Relaxed structures from a DFT study of Cl on S's site at the perfect screw dislocation in ZnS (F-43m)

They can include metastable forms and reference structures, such as a clean host or a free molecule. Learned potentials proposed many of the starting structures, and made any amorphous part.

The defect in the dipole's cell (ClS287Zn288, charge +1), relaxed in r2SCAN:
576
Lattice="20.1315 -18.6379 1.9058 19.5898 18.6379 -1.9058 0 0 15.2456" pbc="T T T"
Zn 27.185 9.749 -0.757
Zn 24.972 6.647 -0.661
Zn 13.949 9.658 -0.678
S 24.98 8.975 -0.609
S 13.944 11.991 -0.624
S 22.779 5.854 -0.542
Zn 18.359 6.575 -0.528
S 18.363 8.908 -0.537
Zn 20.558 9.705 -0.515
S 20.55 12.036 -0.399
Zn 16.141 12.769 -0.437
Zn 22.744 12.835 -0.438
S 16.096 15.096 -0.196
S 22.697 15.163 -0.21
Zn 18.282 15.902 -0.14
S 1.878 -0.384 0.159
Zn 4.06 0.426 0.212
Zn 37.183 0.355 0.238
Zn 25.166 -2.656 0.276
S 34.987 -0.453 0.321
Zn 11.921 -2.739 0.4
S 8.469 -0.348 0.408
S 4.028 2.75 0.442
Zn 30.842 0.449 0.538
S 29.637 -3.383 0.624
Zn 6.219 3.535 0.619
Zn 32.748 3.48 0.614
S 6.222 5.865 0.671
Zn 29.657 -5.762 0.795
S 30.521 2.699 0.794
S 32.714 5.8 0.77
Zn 8.431 6.604 0.893
Zn 28.292 6.622 1.007
Zn 10.633 9.704 0.96
Zn 9.795 -5.758 1.122
S 10.655 2.682 1.07
S 12.851 5.783 1.128
S 28.29 8.952 1.121
Zn 10.635 0.354 1.161
S 26.083 5.875 1.234
S 15.055 8.887 1.239
S 7.593 -6.554 1.301
Zn 12.864 3.444 1.274
Zn 26.06 3.557 1.284
Zn 15.054 6.553 1.285
Zn 23.866 9.74 1.314
S 9.809 -3.427 1.359
Cl 28.258 -0.242 1.45
S 17.284 2.684 1.448
S 19.472 5.815 1.384
Zn 21.664 6.614 1.367
S 21.67 8.945 1.384
Zn 17.254 9.671 1.366
S 23.861 12.071 1.446
Zn 31.786 -2.744 1.511
S 23.884 2.757 1.458
Zn 19.473 3.485 1.492
S 17.246 12.002 1.464
Zn 19.439 12.8 1.519
Zn 5.293 -2.664 1.63
S 15.128 -0.456 1.573
S 21.735 -0.383 1.74
Zn 17.311 0.354 1.661
Zn 23.898 0.442 1.678
S 19.392 15.128 1.743
Zn 21.578 15.935 1.724
S 19.664 -3.509 2.067
Zn 15.255 -2.76 2.078
Zn 21.842 -2.702 2.092
S 5.167 -0.358 2.101
S 38.299 -0.418 2.113
Zn 0.766 0.39 2.087
Zn 19.751 -15.155 2.314
S 17.516 -6.633 2.349
Zn 19.704 -5.836 2.294
S 13.084 -3.554 2.312
S 26.279 -3.459 2.271
Zn 33.836 0.312 2.277
Zn 7.338 0.448 2.317
S 17.555 -15.954 2.356
S 19.74 -12.825 2.424
Zn 21.936 -12.031 2.441
S 21.934 -9.698 2.428
Zn 17.524 -8.962 2.446
S 24.117 -6.579 2.374
S 31.612 -0.506 2.436
Zn 15.334 -12.072 2.522
Zn 24.131 -8.918 2.501
Zn 26.308 -5.825 2.495
S 33.821 2.652 2.49
S 7.333 2.767 2.537
S 15.326 -9.746 2.573
Zn 13.105 -5.868 2.551
Zn 28.506 -3.082 2.551
S 28.56 -9.693 2.693
Zn 31.604 6.586 2.707
S 30.76 -6.588 2.75
Zn 29.401 3.473 2.78
S 9.539 5.814 2.828
Zn 10.903 -8.911 2.855
Zn 9.537 3.477 2.931
S 29.399 5.803 2.876
S 11.739 8.912 2.896
S 10.902 -6.58 2.982
Zn 11.745 6.572 3.007
Zn 13.947 9.655 3.131
Zn 27.183 9.747 3.055
Zn 32.965 -5.874 3.175
Zn 6.473 -5.783 3.239
S 11.806 -0.518 3.217
S 13.969 2.653 3.212
S 27.193 2.745 3.163
S 16.162 5.781 3.206
Zn 24.969 6.646 3.154
S 24.978 8.973 3.203
S 13.946 11.989 3.18
Zn 16.165 3.446 3.332
S 22.776 5.85 3.271
Zn 18.358 6.575 3.283
S 18.362 8.908 3.273
Zn 20.557 9.705 3.297
S 32.94 -3.545 3.407
Zn 8.592 -2.619 3.419
Zn 13.981 0.311 3.429
S 20.588 2.718 3.411
Zn 22.77 3.524 3.365
S 20.55 12.036 3.412
Zn 16.142 12.77 3.373
Zn 22.744 12.834 3.374
S 6.422 -3.448 3.487
Zn 27.083 0.472 3.527
Zn 35.128 -2.763 3.633
S 18.438 -0.418 3.597
S 24.975 -0.388 3.614
Zn 20.616 0.392 3.626
S 16.1 15.097 3.616
S 22.697 15.163 3.6
Zn 18.284 15.903 3.67
S 16.369 -3.543 4.002
S 22.956 -3.486 4.032
Zn 18.545 -2.735 3.95
S 1.877 -0.385 3.969
Zn 4.059 0.424 4.024
Zn 37.174 0.354 4.044
Zn 25.131 -2.691 4.131
S 34.977 -0.457 4.125
S 20.858 -15.922 4.207
S 20.811 -6.607 4.215
Zn 11.92 -2.741 4.211
S 8.469 -0.349 4.22
Zn 16.439 -15.19 4.282
Zn 23.05 -15.124 4.257
S 23.044 -12.793 4.35
Zn 18.629 -12.065 4.337
S 18.627 -9.733 4.349
Zn 20.822 -8.94 4.328
Zn 16.404 -5.865 4.251
Zn 23 -5.818 4.261
S 4.027 2.748 4.253
S 16.429 -12.858 4.412
S 25.242 -9.679 4.424
S 14.215 -6.65 4.445
S 27.444 -6.581 4.433
Zn 6.218 3.531 4.431
Zn 32.731 3.454 4.433
Zn 25.241 -12.013 4.469
Zn 14.215 -8.975 4.493
S 29.698 -3.531 4.497
Zn 30.485 0.365 4.541
S 6.22 5.861 4.483
Zn 27.447 -8.925 4.575
S 30.516 2.68 4.635
S 32.708 5.784 4.583
S 12.006 -9.722 4.73
Zn 29.667 -5.879 4.659
Zn 8.429 6.598 4.707
Zn 28.293 6.613 4.816
Zn 10.637 9.676 4.787
Zn 9.794 -5.76 4.934
S 10.654 2.681 4.882
S 12.85 5.782 4.941
S 28.289 8.944 4.93
Zn 10.635 0.353 4.973
S 26.086 5.86 5.038
S 15.055 8.885 5.049
S 7.591 -6.557 5.113
Zn 12.864 3.443 5.086
Zn 26.073 3.541 5.091
Zn 15.053 6.551 5.096
Zn 23.864 9.739 5.126
S 9.808 -3.429 5.171
S 19.47 5.814 5.196
Zn 21.662 6.614 5.18
S 21.668 8.944 5.195
Zn 17.253 9.67 5.177
Zn 31.853 -2.742 5.343
S 28.334 -0.392 5.277
S 17.283 2.683 5.26
S 23.889 2.745 5.269
Zn 19.472 3.483 5.306
S 17.247 12.002 5.274
S 23.86 12.07 5.258
Zn 19.439 12.801 5.33
Zn 5.293 -2.664 5.441
S 15.128 -0.457 5.385
Zn 17.311 0.353 5.474
Zn 23.889 0.425 5.517
Zn 21.581 15.937 5.535
S 21.724 -0.39 5.559
S 19.395 15.129 5.554
S 19.656 -3.514 5.88
Zn 15.254 -2.762 5.89
Zn 21.833 -2.708 5.908
S 5.168 -0.359 5.911
S 38.297 -0.417 5.918
Zn 0.765 0.391 5.895
Zn 19.747 -15.157 6.124
Zn 19.699 -5.841 6.107
S 13.083 -3.556 6.123
S 26.277 -3.464 6.068
Zn 33.851 0.318 6.085
Zn 7.338 0.448 6.128
S 17.549 -15.956 6.166
S 19.737 -12.827 6.235
S 21.934 -9.699 6.24
S 17.511 -6.638 6.161
S 24.125 -6.577 6.184
Zn 28.442 -2.659 6.196
Zn 15.325 -12.081 6.334
Zn 21.934 -12.032 6.253
Zn 17.519 -8.967 6.257
Zn 24.13 -8.914 6.314
Zn 26.325 -5.81 6.308
S 31.667 -0.525 6.277
S 33.828 2.654 6.305
S 7.333 2.766 6.348
S 15.322 -9.752 6.385
Zn 13.104 -5.87 6.362
S 28.558 -9.702 6.508
Zn 31.606 6.587 6.518
S 30.778 -6.624 6.595
Zn 29.397 3.49 6.588
S 9.54 5.812 6.642
Zn 10.901 -8.916 6.667
Zn 9.537 3.475 6.744
S 29.4 5.817 6.693
S 11.744 8.902 6.721
S 10.901 -6.584 6.793
Zn 11.747 6.565 6.825
Zn 13.952 9.647 6.946
Zn 27.184 9.745 6.864
Zn 32.981 -5.891 6.991
S 11.806 -0.519 7.029
S 13.969 2.653 7.024
S 27.199 2.752 6.974
S 16.162 5.781 7.018
Zn 24.973 6.638 6.96
S 24.98 8.967 7.011
S 13.955 11.977 6.999
Zn 6.472 -5.784 7.051
Zn 16.164 3.446 7.144
S 22.778 5.848 7.08
Zn 18.357 6.575 7.095
S 18.361 8.908 7.085
Zn 20.556 9.706 7.108
S 32.961 -3.57 7.237
Zn 8.591 -2.619 7.231
Zn 13.982 0.311 7.241
Zn 27.195 0.439 7.2
S 20.59 2.717 7.223
Zn 22.776 3.521 7.173
S 20.548 12.037 7.224
Zn 16.146 12.767 7.187
Zn 22.742 12.837 7.185
S 6.422 -3.448 7.299
S 18.437 -0.418 7.412
S 25.028 -0.366 7.423
Zn 20.615 0.392 7.445
S 16.111 15.093 7.43
S 22.696 15.165 7.413
Zn 35.136 -2.764 7.452
Zn 18.292 15.904 7.483
S 16.367 -3.543 7.815
S 22.961 -3.48 7.841
Zn 18.543 -2.735 7.764
S 1.88 -0.382 7.777
Zn 4.061 0.427 7.833
Zn 25.137 -2.67 7.919
S 34.993 -0.457 7.937
Zn 37.184 0.356 7.856
S 20.858 -15.921 8.017
S 20.815 -6.605 8.025
Zn 11.921 -2.741 8.023
S 8.469 -0.349 8.032
Zn 16.441 -15.187 8.095
Zn 23.05 -15.122 8.068
Zn 18.629 -12.063 8.148
Zn 20.823 -8.937 8.139
Zn 16.404 -5.866 8.063
Zn 23.005 -5.812 8.068
S 4.029 2.751 8.064
S 16.43 -12.856 8.224
S 23.045 -12.791 8.161
S 18.628 -9.731 8.161
S 25.247 -9.673 8.235
S 27.451 -6.568 8.241
S 29.676 -3.448 8.205
Zn 6.22 3.536 8.242
Zn 32.73 3.456 8.243
Zn 25.243 -12.008 8.28
Zn 14.216 -8.975 8.304
S 14.215 -6.65 8.257
S 6.223 5.866 8.294
Zn 27.452 -8.911 8.385
Zn 29.653 -5.789 8.436
Zn 30.498 0.36 8.352
S 30.518 2.682 8.442
S 32.711 5.787 8.395
S 12.008 -9.72 8.541
Zn 8.431 6.606 8.517
Zn 28.291 6.622 8.627
Zn 10.632 9.708 8.59
Zn 9.794 -5.761 8.745
S 10.655 2.681 8.694
S 28.289 8.952 8.742
Zn 10.635 0.353 8.784
S 12.852 5.781 8.757
S 26.086 5.862 8.848
S 7.592 -6.558 8.923
Zn 12.864 3.442 8.899
Zn 26.079 3.538 8.893
Zn 15.055 6.55 8.91
S 15.057 8.884 8.867
Zn 23.865 9.741 8.932
S 9.808 -3.43 8.982
S 19.472 5.815 9.006
Zn 21.664 6.614 8.988
S 21.669 8.944 9.005
Zn 17.255 9.67 8.991
Zn 31.795 -2.749 9.134
S 28.336 -0.359 9.106
S 17.284 2.684 9.071
S 23.893 2.749 9.08
Zn 19.474 3.484 9.115
S 17.248 12.002 9.09
S 23.861 12.072 9.067
Zn 19.439 12.802 9.144
S 15.129 -0.456 9.197
Zn 5.292 -2.662 9.253
Zn 17.311 0.354 9.287
Zn 23.918 0.428 9.314
Zn 21.579 15.938 9.349
S 21.743 -0.384 9.369
S 19.393 15.129 9.371
S 19.661 -3.51 9.691
Zn 15.255 -2.761 9.703
Zn 21.839 -2.703 9.715
S 5.167 -0.356 9.723
S 38.311 -0.416 9.727
Zn 0.776 0.394 9.705
Zn 19.751 -15.154 9.936
Zn 19.703 -5.837 9.917
S 13.085 -3.554 9.935
S 26.284 -3.452 9.866
Zn 28.449 -2.626 9.94
Zn 33.862 0.322 9.888
Zn 7.338 0.45 9.94
S 17.556 -15.954 9.978
S 19.741 -12.823 10.046
S 17.515 -6.635 9.972
S 24.13 -6.571 9.994
Zn 15.327 -12.078 10.146
Zn 21.937 -12.028 10.064
S 21.938 -9.695 10.051
Zn 17.521 -8.964 10.069
Zn 24.134 -8.908 10.123
Zn 26.328 -5.795 10.112
S 31.68 -0.517 10.094
S 33.835 2.658 10.114
S 15.324 -9.75 10.196
Zn 13.105 -5.868 10.174
S 7.334 2.769 10.159
S 28.56 -9.693 10.318
Zn 31.609 6.593 10.326
S 30.766 -6.589 10.382
Zn 29.399 3.499 10.385
Zn 10.903 -8.913 10.477
S 9.54 5.818 10.453
S 29.402 5.826 10.502
S 11.739 8.919 10.526
S 10.902 -6.581 10.604
Zn 9.538 3.48 10.554
Zn 11.745 6.579 10.633
Zn 27.184 9.751 10.674
Zn 32.975 -5.887 10.794
S 11.806 -0.518 10.841
S 13.97 2.653 10.836
S 27.2 2.771 10.79
S 16.164 5.781 10.831
Zn 24.97 6.649 10.762
S 24.979 8.976 10.82
Zn 13.949 9.655 10.758
S 13.947 11.987 10.81
Zn 6.473 -5.782 10.86
S 22.779 5.851 10.89
Zn 18.36 6.575 10.906
S 18.364 8.908 10.898
Zn 20.559 9.706 10.919
S 32.96 -3.564 11.022
Zn 8.592 -2.618 11.041
Zn 27.2 0.458 11.002
S 20.592 2.719 11.034
Zn 16.165 3.447 10.955
Zn 22.776 3.523 10.979
S 20.55 12.037 11.036
Zn 16.141 12.769 10.999
Zn 22.744 12.835 10.996
S 6.422 -3.446 11.11
Zn 13.981 0.312 11.053
S 18.444 -0.415 11.223
S 25.038 -0.357 11.239
Zn 20.624 0.393 11.25
S 16.097 15.096 11.246
S 22.697 15.164 11.225
Zn 35.137 -2.766 11.256
Zn 18.282 15.904 11.297
S 16.373 -3.54 11.627
Zn 18.55 -2.733 11.576
S 1.88 -0.381 11.593
Zn 4.061 0.428 11.647
S 22.967 -3.475 11.651
Zn 25.143 -2.664 11.713
S 35.018 -0.454 11.732
Zn 37.206 0.361 11.661
S 20.864 -15.918 11.828
S 20.819 -6.601 11.836
Zn 11.921 -2.74 11.834
S 8.469 -0.348 11.843
Zn 16.447 -15.184 11.905
Zn 23.054 -15.118 11.879
Zn 20.826 -8.933 11.949
Zn 16.407 -5.863 11.874
Zn 23.009 -5.807 11.876
S 4.03 2.752 11.876
S 16.435 -12.853 12.035
S 23.048 -12.787 11.972
Zn 18.633 -12.059 11.959
S 18.632 -9.728 11.972
S 25.249 -9.668 12.046
S 27.452 -6.559 12.05
S 29.674 -3.43 12.019
Zn 32.74 3.464 12.047
Zn 25.246 -12.003 12.091
Zn 14.218 -8.971 12.115
S 14.218 -6.646 12.068
Zn 30.52 0.378 12.106
Zn 6.22 3.538 12.054
S 6.224 5.868 12.105
Zn 27.453 -8.903 12.194
Zn 29.652 -5.773 12.236
S 30.524 2.695 12.242
S 32.715 5.794 12.205
Zn 8.432 6.61 12.328
S 12.01 -9.715 12.353
Zn 28.293 6.632 12.435
Zn 10.631 9.716 12.4
S 10.655 2.683 12.504
Zn 9.795 -5.757 12.556
Zn 10.634 0.355 12.595
S 12.852 5.785 12.564
S 28.291 8.96 12.553
S 7.592 -6.553 12.734
Zn 12.864 3.446 12.709
Zn 26.067 3.574 12.685
S 26.083 5.889 12.657
Zn 15.055 6.553 12.72
S 15.057 8.887 12.676
Zn 23.867 9.74 12.746
S 9.809 -3.427 12.793
S 19.473 5.816 12.818
Zn 21.666 6.615 12.799
S 21.671 8.945 12.817
Zn 17.255 9.67 12.801
Zn 31.803 -2.796 12.926
S 28.357 -0.337 12.929
S 17.285 2.684 12.883
S 23.894 2.756 12.89
Zn 19.474 3.485 12.925
S 17.247 12.002 12.9
S 23.862 12.071 12.88
S 15.13 -0.455 13.007
Zn 19.439 12.801 12.954
Zn 5.293 -2.663 13.064
Zn 17.312 0.355 13.095
Zn 23.913 0.434 13.118
S 21.746 -0.382 13.181
S 19.392 15.128 13.18
Zn 21.578 15.936 13.16
S 19.67 -3.506 13.504
Zn 15.256 -2.759 13.513
Zn 21.85 -2.701 13.529
S 5.167 -0.357 13.535
S 38.303 -0.415 13.548
Zn 0.77 0.392 13.521
Zn 19.757 -15.15 13.747
Zn 19.706 -5.834 13.728
S 13.085 -3.552 13.746
S 26.282 -3.45 13.672
Zn 28.429 -2.606 13.737
Zn 33.925 0.337 13.674
S 17.562 -15.95 13.788
S 17.518 -6.632 13.783
S 24.132 -6.567 13.805
S 31.736 -0.506 13.83
Zn 7.338 0.45 13.751
S 19.744 -12.82 13.858
Zn 21.94 -12.025 13.875
S 21.94 -9.692 13.862
Zn 17.525 -8.961 13.879
Zn 24.136 -8.905 13.934
Zn 26.33 -5.797 13.922
S 33.842 2.667 13.923
Zn 15.331 -12.073 13.955
S 15.327 -9.745 14.007
Zn 13.107 -5.866 13.985
S 7.334 2.769 13.971
S 28.56 -9.686 14.128
Zn 31.614 6.602 14.134
S 30.761 -6.574 14.189
Zn 29.415 3.52 14.175
Zn 10.905 -8.907 14.288
S 9.54 5.817 14.262
S 29.406 5.839 14.312
S 11.74 8.917 14.33
S 10.903 -6.576 14.416
Zn 9.537 3.48 14.365
Zn 11.746 6.577 14.442
Zn 32.972 -5.879 14.61
S 13.97 2.654 14.646
S 27.198 2.844 14.593
S 16.164 5.782 14.641
Zn 6.474 -5.782 14.673
S 11.806 -0.517 14.652
Zn 27.136 0.569 14.678
S 32.931 -3.554 14.847
S 20.59 2.721 14.844
Zn 16.165 3.447 14.766
Zn 22.772 3.528 14.788
S 6.422 -3.446 14.922
Zn 8.592 -2.617 14.853
Zn 13.981 0.312 14.863
S 18.439 -0.415 15.032
Zn 35.117 -2.76 15.07
S 25.052 -0.343 15.051
Zn 20.616 0.395 15.057
S 16.372 -3.539 15.437
Zn 18.548 -2.733 15.384
S 22.987 -3.466 15.469
S 20.862 -15.919 15.641
S 20.822 -6.597 15.647
Zn 16.456 -15.176 15.715
Zn 23.054 -15.119 15.691
Zn 16.408 -5.862 15.684
Zn 23.011 -5.802 15.686
S 16.437 -12.848 15.845
S 23.048 -12.788 15.784
Zn 18.636 -12.056 15.77
S 18.634 -9.725 15.783
Zn 20.828 -8.931 15.76
Zn 25.246 -12.004 15.902
S 25.25 -9.667 15.857
Zn 14.221 -8.969 15.925
S 14.218 -6.644 15.879
S 27.453 -6.552 15.865
Zn 27.455 -8.902 16.008
S 12.012 -9.709 16.163
